r2SCAN meta-GGA predicts that Mo3Ag in Pm-3m has an atomic volume of 16 Å^3/atom.
DFT (PBEsol) gives TiWRuAl in F-43m a lattice parameter a of 6.143 Å, a density ρ of 10.31 g/cm^3 and an average nearest-neighbor distance ⟨dNN⟩ of 2.660 Å.
DFT (PBE) gives hexagonal HfN (hafnium nitride) in P63/mmc, hexagonal (in the unit cell of NbN) (remark: doubtful) an average Fermi velocity of 5.324 10⁵ m/s.
DFT (PBEsol) gives rhombohedral NaInO2 (sodium indate) in R-3m, rhombohedral (-2.25% uniaxial deformation along [0001]) a K0 of 106 GPa.